DFT results

Task: estimate the r²SCAN result for a neutral Pd monovacancy in Zn<sub>3</sub>Pd (space group C2/m) (supercell of 32 atoms, under palladium-rich conditions).
Answer: ΔE<sub>f</sub> 1.81 eV

Q: What does GGA-PBEsol give for a MoHfV<sub>2</sub>O<sub>8</sub>(010) slab (space group Cmm2) (10.0 Å thick)?
A: The calculated band gap is 0.00 eV.

Task: estimate the optB88-vdW result for a (001) film of LaRuIn4 (about 15 Å thick (on the ordered crystal's own axes)) (remark: doubtful: the average over energy may be far from the value at the Fermi level itself, and can even change the other way).
Answer: density of states within about 0.2 eV of the Fermi energy 0.548 states/eV per atom

Task: estimate the GGA-PBEsol result for a Hg<sub>2</sub>Cd<sub>2</sub>SSe<sub>3</sub>(11-20) slab (space group P3m1) (8.6 Å thick).
Answer: γ<sub>surf</sub> 0.23 J m⁻²

Q: What does GGA-PBEsol give for GaAlCu<sub>2</sub>Se<sub>2</sub>Te<sub>2</sub> (space group C2)?
A: The average electron effective mass is 0.06 m0.

Q: What does GGA-PBEsol give for Mo<sub>6</sub>V (space group R-3m)?
A: The density of states within about 0.2 eV of the Fermi energy is 0.524 states/eV per atom, the Hill-averaged shear modulus G<sub>H</sub> is 123.7 GPa, the E<sub>Hill</sub> is 322.2 GPa, the C<sub>11</sub> is 428.2 GPa, the C<sub>12</sub> is 179.8 GPa and the C<sub>13</sub> is 203.9 GPa.

Q: What does r²SCAN give for Ga<sub>3</sub>V<sub>5</sub> (space group Fmmm)?
A: The density of states within about 0.4 eV of the Fermi energy is 0.609 states/eV per atom.

Q: What does GGA-PBEsol give for Fe at the Ti position in A15 PtTi<sub>3</sub> (site fraction 1/24)?
A: The density of states within about 0.4 eV of the Fermi energy is 1.110 states/eV per atom, the spin polarization near E<sub>F</sub> is 0.15 %, the cell spin magnetic moment is 0.418 μ_B and the largest local magnetic moment (spin contribution) is 0.958 μ_B.